Simulation summary

## Ir/Ir(111), single adatom at a B-type step with alternating Ir and Ti edge atoms
transition-state theory on PBEsol with r2SCAN+rVV10's prefactor results
remark: the same calculation in r2SCAN+rVV10 missed its lab check on barriers; the adatom is metastable, as it's lower once it enters or rearranges the surface; the added element's arrangement is assumed; the prefactor is assumed, and may be tenfold off; only a scale, as the barrier is under 3 kT
exchange rate per path for step descent at 400 °C: 1.3e+11 s⁻¹